Calculated properties

At the PBEsol+D3(BJ) level, Ba2Mg2TeSe3 [Pm] shows an orientationally averaged effective hole mass (harmonic average) of 0.310 m₀ and an energy of mixing ΔE_mix (reference states: BaMgTe2 and BaMgSe2, both in space group R3m) of 7.862 meV per atom.